aluminium arsenide, Be(Al)–Si(Al) complex, charge 0, Cs symmetry, atom: the defect's Si, with 4 As as neighbours | r²SCAN | on-site force constant (stiffest axis, with all other atoms held): 12.3 eV/Å² | on-site force constant (middle axis, with all other atoms held): 11.8 eV/Å² | on-site force constant (softest axis, with all other atoms held): 11.6 eV/Å²
Ge(100)-(2×1):H with H–Ge–Ge–H dimers, F atom (in ClFH; bonded to Cl) of reacted ClF3 (split into ClF (on H) and 2 × F (on Ge)), coverage = 0.78/nm2 | r2SCAN ΔSCF on r2SCAN+rVV10 geometries (remark: not checked against measurements; other products may be lower; less sure, as electrons probably drifted into a level that the hole pulls down) | core-level F 1s binding-energy shift (relative to F bonded to Cl in gaseous ClF3, a mean over 3 such atoms): -6.33 eV | final-state (screening) part of the F 1s shift (relative to F bonded to Cl in gaseous ClF3, a mean over 3 such atoms): -3.28 eV
orthorhombic Hf0.5Zr0.5O2 capacitor with TiN(111) electrodes, Zr atom (bonded to 6 O at 2.08 to 2.40 Å and 1 F at 2.15 Å; bonded to the added F; 2.8 Å into the orthorhombic Hf0.5Zr0.5O2 from the electrode's outer plane that the polarization points towards) at F on O's site (1.1 Å outside the electrode's outer plane that the polarization points towards) in a stack | PBEsol ΔSCF on r2SCAN geometries (remark: atoms' shifts narrowly missed their lab check; one small model of the interface; includes a wider rearrangement of the stack; atoms move off their sites; the stack's own moments are left out; a final state screened by an electron from the metal, up to 1 eV under the poorly screened one; the oxide's binding energies are probably too high) | difference of the Zr 3d binding energy from that of gaseous ZrF4 (the solid's counted from the Fermi level, and the gas's from the vacuum level): -9.17 eV
the gas-phase oxidative addition Ir(CH2CHCH2)(CO)2 + H2O → IrH(CH2CHCH2)(OH)(CO)2 | ωB97X-D3(BJ) | activation entropy at 298 K and 1 bar (from separated reactants, singlet path): -151.5 J/(mol K) | zero-point contribution to the activation enthalpy (from separated reactants, singlet path): -0.9 kJ/mol
acac loss from adsorbed Rh(C2H4)2(acac), giving Rh(C2H4)2* + acac*, on Rh(100), acac: acetylacetonate | RPBE//rev-vdW-DF2 (remark: this method puts whole depositions too far uphill) | reaction energy (each species adsorbed separately): -0.92 eV
cadmium(II) telluride, Nb(Cd), under the most favourable growth conditions for the dopant, Δμ_Nb = -0.17 eV and Δμ_Cd = -0.18 eV relative to the elemental phases | r2SCAN+rVV10 with HSE06 band edges (remark: not checked against measurements) | formation energy with Fermi level at valence band top (charge +2): 0.63 eV | formation energy with Fermi level at valence band top (charge +1): 0.80 eV | formation energy with Fermi level at valence band top (charge 0): 2.35 eV | formation energy with Fermi level in mid gap: 1.58 eV
hafnium zirconate (space group Pc, monoclinic), Ga(Hf)–Y(Hf) complex, polar orthorhombic phase, Hf and Zr in alternate (001) planes, charge -1, spin 1/2, about C1 symmetry, nucleus: Ga with 6 O at 1.95 to 2.10 Å, part of the defect, 1.95 Å from the atom with the most spin | HSE06 (remark: a lower, rearranged state exists; the sign means little, as η is near 1) | quadrupole coupling eQVzz/h of ⁶⁹Ga: -13.6 MHz | field-gradient asymmetry η: 0.95
titanium(IV) carbide (space group Fm-3m, cubic), I hopping between interstitial positions, resting configuration: I substitutes for C and expels it, in I2 gas at 1 bar, ideal dilute solution without compound formation | r2SCAN+rVV10 + harmonic transition-state theory on rescaled r2SCAN geometries and vibrations (remark: not checked against measurements; the small cell strains the interstitial, raising its energy; the small cell strains the saddle, raising its energy; a lower path may have been missed) | log10 of the permeability in atoms/(m s) (100 °C): -192.2 | log10 of the permeability in atoms/(m s) (400 °C): -98.4 | log10 of the permeability in atoms/(m s) (800 °C): -54.8
BiSbTe3 (space group P2/m, monoclinic), P(i), chemically ordered alloy | DD-RSH-CAM (remark: a lower state may be missing; a charge may not be stable; a further charge may be stable; this method missed its lab check) | highest stable charge: 3 e | lowest stable charge: -1 e
AlIr (space group Pm-3m, cubic), randomly distributed N interstitials, 11.8 for every 100 lattice sites, starting position chosen with an ML potential | LDA on PBEsol geometries (remark: the interstitials may not be on their most stable site; many interstitials left their starting site) | density of states at the Fermi level: 0.23 states/(eV atom)
vitreous SrTiO3, reaction Sr-O + NH3 → Sr-NH2 + H-O of one molecule with one Sr-O bond, at one 2.79 Å bond picked as typical, with the attacked Sr bonded to 8 O, and the leaving O to 3 Ti and 2 Sr at angles of 75°, 83°, 88° and 161° to the bond | rev-vdW-DF2 on r2SCAN+rVV10 geometries (remark: the same calculation in r2SCAN+rVV10 missed its lab check on reaction energies; a learned potential made the glass; other bonds change too; the search is unsure in glasses with a metal; the attacked bond doesn't fully break) | reaction energy (from the free gas and the empty glass, negative if favourable): 1.37 eV
rearranged form of bare monoclinic ZrO2(001), after adsorbing 8.4 HCl per nm², removal of one surface atom as ZrCl4(g), 1.07 nm² cell | RPBE//r2SCAN+rVV10 (remark: not checked against measurements; a rebuilt layer, which a real surface needn't reach; an upper bound) | removal energy (at the easiest site found, with any ligands taken from the surface): -0.59 eV
nickel monosilicide (space group Pnma, orthorhombic), Bi(Si) | optB86b-vdW on r2SCAN geometries (remark: not checked against measurements) | solution energy (against bulk Bi and bulk Si): 2.72 eV
oxygen vacancy with an added hydrogen atom near the interface of amorphous Al2O3 deposited on β-Ga2O3(-201), within non-crystalline Al2O3, 5.0 Å from interface no. 1 | HISS (remark: one site in one model; shallow levels aren't counted; the passivant doesn't stay bonded at the defect) | stable charge with the Fermi level at the VBM of β-Ga2O3: 3 e | stable charge with the Fermi level at the CBM of β-Ga2O3: 1 e
α-cristobalite SiO2(101) with 4.9 single silanols per nm², band of the rock of CH3 bonded to Si (mixed with the antisymmetric Si-C stretch of CH3 bonded to Si; the 2nd highest in wavenumber of 3 such; 2 modes per cell) at the reacting site before the step O-SiMe3* + BCl3 → O-BCl2* + SiMe3Cl (earlier: SiMe3(NMe2) binds at O-H and loses NMe2 as HNMe2), 1.6 nm² cell | PBEsol (remark: not checked against measurements) | infrared intensity (per cell, field normal to the surface): 0.3 km/mol
F diffusion along the Σ5(210)[001] STGB in fcc Ir | r²SCAN (remark: this method missed its lab check) | activation energy including any defect formation (along [001]): 1.42 eV | activation energy including any defect formation (along [1-20]): 1.44 eV | activation energy in the easiest direction minus the bulk's: -1.51 eV | activation energy in the easiest direction minus the bulk's, plus the segregation energy: -2.92 eV
Al(CH3)F2 adsorbed on the ZrAl3(110) surface, D0₂₃ structure, Al-terminated | optB88-vdW//rev-vdW-DF2 (remark: the same calculation in rev-vdW-DF2 missed its lab check on binding energies) | harmonic free energy of adsorption at 10 Pa (200 °C): -0.67 eV | harmonic free energy of adsorption at 10 Pa (300 °C): -0.40 eV | harmonic free energy of adsorption at 10 Pa (400 °C): -0.13 eV
AlGa3P4 (space group P-43m, cubic), Sb(Ga), chemically ordered alloy | HSE06 | transition level above valence band (+2/+1): 1.13 eV | transition level below conduction band (+2/+1): 1.16 eV | transition level above valence band (+1/0): 1.49 eV | transition level below conduction band (+1/0): 0.80 eV
SiO2 on pseudomorphic Si0.75Ge0.25(001) with the in-plane lattice constant of Si, Si dangling bond (backed by two Si and one Ge, a model of the Pb1 centre) near the interface, 1.0 Å into the Si0.75Ge0.25 from interface 1, total charge 0, reaction: Si-H + NH3 → Si-NH2 + H2 | HISS (remark: one path at one site in one model; the bonds that change differ from those named; an end point may not be fully relaxed; the path dips below its start; not checked against measurements) | forward barrier: 2.00 eV | reaction energy (final less initial state): 0.17 eV
one F atom replacing one O atom in amorphous In-Ga-Zn oxide (In:Ga:Zn atomic ratio 1:3:2), Fermi level at the CB minimum, reservoirs ½F2 and ½O2 | DD-PBE0 (remark: a learned potential made the glass; not checked against measurements) | standard deviation over sites of the formation energy (charge +1): 0.37 eV
O/4H-SiC(11-20) at 22.4 O per nm², starting from the bare surface, removal of one surface atom as Si(g), lateral cell area of 1.07 nm² | RPBE//r2SCAN+rVV10 (remark: not checked against measurements; a lower structure may exist; a rebuilt layer, which a real surface needn't reach; an upper bound) | removal energy (at the easiest site found, with any ligands taken from the surface): 9.51 eV
cerium-doped HfO2, orthorhombic, space group Pbcn (No. 60), 12.5% cation-site doping, in-plane lattice fixed to the polar phase's (001) plane at -2% biaxial strain, most stable orientation of this phase, one Hf28Ce4O64 special quasirandom structure | HSE06 on r2SCAN+rVV10 geometries (remark: not checked against measurements) | highest filled level relative to the polar Pca21 film's (aligned at the anions): -0.30 eV | lowest empty level relative to the polar Pca21 film's (aligned at the anions): -0.36 eV
Si(110) capped by a monolayer of F, one on each topmost Si, etch step (*Si)(*SiF)SiF2 + Br(g) → (*Si)SiBrF2 + *SiF• (Br• breaking the Si-Si chain bond; once the site has reacted with 1 F2), lateral cell area of 1.25 nm² | rev-vdW-DF2//r2SCAN+rVV10 (remark: not checked against measurements; without the halogen atom's spin-orbit coupling) | reaction energy (from the separated reactants to the product): -1.11 eV
c-boron nitride, Mg(B)–H(i) complex, charge -2, Cs symmetry, local vibrational mode: the 2nd highest of 3, a bend or wag of H across its bond to B | PBEsol at r2SCAN's lattice | harmonic wavenumber: 2061 cm-1